DFT results

| compound | space group | theory | computed E_gap [eV] |
|---|---|---|---|
| Mn2Pd2Be | Immm | DFT-r2SCAN | 0.0 |